We ran PBE0 on triclinic Li2ZnTiH8 in P-1 (uniaxially strained by +1.5% along [001]) and found that its calculated bandgap energy is 3.1 eV.
When rutile VO2 in P42/mnm (+2.4% biaxial strain in the (001) plane, other dimensions held) is calculated with PBE, the net magnetization is 0.3 μB per atom.
We ran r²SCAN+rVV10 on Be2RuPt in P4/mmm (at 6 GPa) and found that its density of states N(E) averaged over approximately EF ± 0.2 eV is 0.554 states/eV per atom and its mean Fermi speed is 5.299 10⁵ m/s.
We ran LAK on rhombohedral AuAgPb6 in R-3m and found that its density of states N(E) averaged over approximately EF ± 0.2 eV is 0.415 states/eV per atom.
We ran r2SCAN on Pb2GeSn in P3m1 (at 1 GPa) and found that its relative change in volume ΔV/V0 is -2.502 %.
When hexagonal Co2OS in P-6m2 (under 10 GPa pressure) is calculated with PBEsol, the mean Fermi speed is 2.002 10⁵ m/s.
We ran LAK on tetragonal MgSn3O4 in P4mm (remark: doubtful: it includes the strain energy of another functional's geometry) and found that its formation energy per atom is -1.7 eV atom⁻¹.
We ran MEAM (force field) on tetragonal MnCo7 in P4/mmm and found that its second-order elastic constant C44 is 98.54 GPa.
When polydymite (trinickel tetrasulfide) (uniaxially strained by -1.5% along [111]) is calculated with PBEsol, the density of states N(E) averaged over approximately EF ± 0.4 eV is 0.606 states/eV per atom, the energy relative to the unstrained structure is 1.399 meV atom⁻¹ and the tension-positive uniaxial stress is -1.967 GPa.
We ran PBE on trigonal PbSi5Ge6 in P3m1 (remark: doubtful) and found that its density of states N(E) averaged over approximately EF ± 0.4 eV is 0.121 states/eV per atom.
We ran PBEsol on monoclinic Li3Co2NiO6 in C2/m and found that its volume per atom is 8 A^3/atom.
When tetragonal LiCuBr2 in P-4m2 is calculated with PBE+D3(BJ), the lattice parameter a is 4.127 angstrom, the length of lattice vector c is 5.140 angstrom, the density is 4.368 g/cm3, the nearest-neighbor distance averaged over all atoms is 2.483 angstrom, the min. Li–1NN distance is 2.483 angstrom and the longest Li–neighbour distance in the first coordination sphere is 2.483 angstrom.